Calculated properties

a mean-field microkinetic model on RPBE//rev-vdW-DF2 (worse than guessing on published processes) run on thermal ALD Ru (substrate: Ru(10-11), precursor: Ru(EtCp)2, first reactant: O3, second reactant: H2), doses: 10 Pa for 2 s then 100 Pa for 10 s then 100 Pa for 10 s, with 5 s purges (remark: this model missed its lab check; the model has no sink for the precursor's carbon, so any that stays limits growth; saturation is unsure, as dense layers rebuild the surface; etching; that may be false, as this functional puts deposition too far uphill; etching may be this functional's error) finished: net Ru gain per ALD cycle at a substrate temperature of 400 °C = -0.47 atoms/nm²